First-principles data

Calculations on star-C4 adsorbed on Al-terminated θ-CuAl2(001) (star-C4: three bare carbon atoms around a fourth) with rev-vdW-DF2 (remark: the surface itself rearranges) yield a d(C_ads–Al_surf), shortest of 1.93 Å, a d(C_ads–Cu_surf), shortest of 2.12 Å and a max. C-C bond length (adsorbate) of 1.50 Å.